HSE06 hybrid DFT predicts that Si on C's site near the interface of nitrided SiO2 on the polar faces of 4H-SiC (3.1 Å into the 4H-SiC from interface 2, the C face, (000-1), of 4H-SiC against nitrided SiO2, at a site bonded to 4 Si) (remark: one site in one model; a metastable level; not converged with the cell's size; a broken-symmetry spin state; this method missed its lab check) has a vertical transition level for charge +2 to +1 above the VBM of 4H-SiC of 0.63 eV, a reorganization energy in the final charge state, q = +2 → +1 of 0.46 eV, a vertical transition level for charge +1 to +2 above the VBM of 4H-SiC of -0.08 eV, a reorganization energy in the final charge state, q = +1 → +2 of 0.24 eV and a ΔQ between the relaxed geometries of charge states +2 and +1 of 1.3 amu^½ Å.